Calculated properties

ordered W₀.₅Mo₀.₅S₂ in Pm, +0.75% (001) biaxial strain | MACE-MPA-0+D3(BJ) (machine-learned potential) | E_strained − E_unstrained: 2.103 meV atom⁻¹ | average of the two in-plane principal stresses (tension taken as positive): 2.496 GPa
antimony trisulfide (Sb₂S₃) in R3̄m, +1.5% (0001) biaxial strain | PBE+D3(BJ) | a: 3.938 Å | unit-cell edge length c: 26.75 Å | ρ_calc: 4.712 g/cm³ | ⟨d_NN⟩: 2.718 Å | shortest center-to-vertex distance in the Sb coordination polyhedron: 2.677 Å | longest Sb bond length in the first coordination shell: 2.881 Å [experiment: unstrained Sb2S3 (orthorhombic, Pnma): density = 4.64 g/cm³]
Ge₂Y₂Te₅ in P3̄m1, -0.75% (0001) biaxial strain | rVV10 | lowest zone-center optical phonon frequency (negative if imaginary): -34.91 1/cm
Li₁₀CoSn₃O₁₂ in C2 | PBE+U | volume per atom: 9.9 Å3/atom